Calculated properties

Task: estimate the PBEsol result for HfTiSn4Al6 [#121].
Answer: lowest optical phonon at the zone centre (negative if imaginary) 62.42 cm⁻¹

Task: estimate the MACE-MPA-0 (machine-learned potential) result for TiRuNiSi3 [#6].
Answer: lowest optical phonon at the zone centre (negative if imaginary) 75.29 cm⁻¹

Q: What does MACE-MPA-0 (machine-learned potential) give for Ir6Pt [#12]?
A: The lowest optical phonon at the zone centre (negative if imaginary) is 114.6 cm⁻¹.

Q: What does PET-OMat-S (machine-learned potential) give for NiAgSn2 [#11] (remark: doubtful: it relaxed to a cell whose proportions differ from the given one's by over 8%)?
A: The lowest optical phonon at the zone centre (negative if imaginary) is 34.46 cm⁻¹.

Task: estimate the r²SCAN result for Sc3Ag2In [#123].
Answer: lowest optical phonon at the zone centre (negative if imaginary) 74.75 cm⁻¹

Task: estimate the PET-OMat-S+D3(BJ) (machine-learned potential) result for Pd3V2S8 [P-3m1].
Answer: lowest optical phonon at the zone centre (negative if imaginary) 55.49 cm⁻¹

Q: What does PET-OMat-S (machine-learned potential) give for Ta7In [Cmmm]?
A: The lowest optical phonon at the zone centre (negative if imaginary) is 84.03 cm⁻¹.

Task: estimate the HSE06 result for TiMnCoSn [#216].
Answer: lowest optical phonon at the zone centre (negative if imaginary) 235.2 cm⁻¹

Q: What does MACE-MPA-0 (machine-learned potential) give for MoCo5 [#65]?
A: The lowest optical phonon at the zone centre (negative if imaginary) is 126.8 cm⁻¹.

Task: estimate the vdW-DF-cx result for Ag3PS4 [P-43m].
Answer: lowest optical phonon at the zone centre (negative if imaginary) -28.75 cm⁻¹

Q: What does SevenNet-0 (machine-learned potential) give for VCu3 [P63/mmc]?
A: The lowest optical phonon at the zone centre (negative if imaginary) is 99.64 cm⁻¹.

Q: What does SevenNet-0 (machine-learned potential) give for palladium(II) fluoride [#136] (on the lattice of NiF2)?
A: The lowest optical phonon at the zone centre (negative if imaginary) is -160.3 cm⁻¹.

Q: What does SevenNet-l3i5 (machine-learned potential) give for BaCaRuInO6 [#216] (remark: not the ground state)?
A: The lowest optical phonon at the zone centre (negative if imaginary) is -197.1 cm⁻¹.

Q: What does PET-OMat-S (machine-learned potential) give for TaTiRu2 [#123]?
A: The lowest optical phonon at the zone centre (negative if imaginary) is 129.6 cm⁻¹.

Task: estimate the WC result for Ag5FBr4 [#139].
Answer: lowest optical phonon at the zone centre (negative if imaginary) -32.00 cm⁻¹

Q: What does PET-MAD-S 1.6 (machine-learned potential) give for AgCuAl2S4 [#121]?
A: The lowest optical phonon at the zone centre (negative if imaginary) is 69.58 cm⁻¹.

Q: What does rVV10 give for Ga2SeTe2 [#166]?
A: The lowest optical phonon at the zone centre (negative if imaginary) is -86.75 cm⁻¹.

Task: estimate the r²SCAN result for a two-dimensional (2D) nanosheet of zirconium disulfide.
Answer: lowest optical phonon at the zone centre (negative if imaginary) 158.7 cm⁻¹

Q: What does PBEsol give for Sc2BC2 [#139] (+1.5% biaxial strain in the (001) plane)?
A: The lowest optical phonon at the zone centre (negative if imaginary) is 205.9 cm⁻¹.

Task: estimate the MACE-MPA-0 (machine-learned potential) result for MgBi2O6 [#65].
Answer: lowest optical phonon at the zone centre (negative if imaginary) 60.49 cm⁻¹

Task: estimate the HSE06 result for Sr2AuCuP2 [#187].
Answer: lowest optical phonon at the zone centre (negative if imaginary) 74.30 cm⁻¹

Task: estimate the EAM (force field) result for Ta2Mo8AlNi [P-1].
Answer: lowest optical phonon at the zone centre (negative if imaginary) 98.35 cm⁻¹

Q: What does PET-OMat-S (machine-learned potential) give for Cr8Os [#139]?
A: The lowest optical phonon at the zone centre (negative if imaginary) is 130.2 cm⁻¹.

Task: estimate the PBEsol result for B4P3Bi [#38].
Answer: lowest optical phonon at the zone centre (negative if imaginary) 97.61 cm⁻¹